Simulation summary

RPBE//r²SCAN+rVV10 predicts that the reaction O-AlMe(OiPr)* + NH2 → O-Al(OiPr)(CH2)* + NH3 (hydrogen abstraction by a radical; following O-H* + AlMe2(OiPr) → O-AlMe(OiPr)* + CH4; the grafted Al is bonded to one O and one OH of the surface) on α-cristobalite SiO2(101) with 4.9 single silanols per nm² (1.63 nm² cell) (remark: not checked against measurements; a lower path may exist; depends by tenths of an eV on whether the radical is hydrogen-bonded; depends on whether the radical takes a hydrogen bond) has an E_a (from the adsorbed state) of 0.20 eV, a ΔE_TS (vs. separated reactants) of 0.20 eV, a backward activation energy from the adsorbed product complex of 0.88 eV and an overall energy barrier including desorption (largest rise from any state to a subsequent one) of 0.33 eV.